First-principles data

Formula  System  Functional  Remark  Relative energy with respect to the wurtzite film [meV per formula unit]
layered hexagonal AlN alloyed with Mg and Zr (8.33% and 8.33% of the cation sublattice, respectively), flat layers imposed  clamped to the wurtzite phase's (0001) plane at -1% biaxial strain, one quasi-random Al40Mg4Zr4N48 cell  DFT-PBEsol  not checked against measurements  358.4